DFT results

the gas-phase dissociative electron attachment e⁻ + MoHCl3 → MoCl3⁻ + H | ωB97M-V//ωB97X-D3(BJ) (remark: not checked against measurements) | thermochemical threshold energy at 0 K: -0.16 eV
CH3CCH(a) → CH2CCH(a) + H(a) on the Cu(111) facet | RPBE//rev-vdW-DF2 | activation barrier from the adsorbed reactant: 1.57 eV | energy of the transition state relative to the gas-phase reactant: 1.10 eV
alpha-Al2O3 (R-3c), Mg on Al's site next to interstitial H, charge +1, spin 1/2, about C1 symmetry, nucleus: H with 1 O at 0.99 Å, part of the defect, 2.35 Å from the atom with the most spin | DFT-HSE06 (remark: this charge is never the stable one) | principal ¹H hyperfine value (smallest in size): -4.25 MHz | principal ¹H hyperfine value (middle in size): -4.49 MHz | principal ¹H hyperfine value (largest in size): 9.49 MHz
Bi/1T-PtS2 monolayer with one upper-face S monovacancy (one Bi atom, no substrate) | r2SCAN+rVV10 (remark: not checked against measurements; may not be converged) | barrier to pass through the sheet from where it lands (from above): 3.15 eV | barrier to pass through the sheet from where it lands (from below): 1.46 eV
interfacial Th in the Ir(111)/N-TiN(111) coincidence interface (N-terminated TiN), areal solute density 1/1.02 nm⁻², commensurate 16:13 surface cells, θ = 13.9°, ε(TiN) = 0.8%, 0.8% | DFT-r2SCAN (remark: not checked against measurements; an idealized interface, with no sites tried inside the TiN) | free-surface segregation energy from a substitutional site in bulk Ir (negative if bound) (solute on the Ir fracture surface): -5.55 eV
4H-SiC (P63mc), As on Si's site, on the 2a site with 4 C neighbours at a mean 1.88 Å | r2SCAN with HSE06 band edges (remark: this method missed its lab check) | highest stable charge: 1 e | lowest stable charge: 0.00 e
beta-Ga2O3 (C2/m), Mn on Ga's site, in its lowest form at each charge | DFT-HSE06 (remark: the supercell may bias an open shell's anisotropy; not checked against measurements) | slope of the formation energy with tensile biaxial strain in the (001) plane (charge +1, Fermi level at the valence band top): 57 meV/% | slope of the formation energy with tensile strain under uniaxial stress along [100] (charge +1, Fermi level at the valence band top): 20 meV/%
SiH2(NMe2)2 adsorbed on Si(100)-(2×1), with one Cl on each dimer atom, intact molecule, surface coverage 0.85 nm^-2 | rev-vdW-DF2//r2SCAN+rVV10 (remark: not checked against measurements) | adsorption energy (negative if bound): -0.37 eV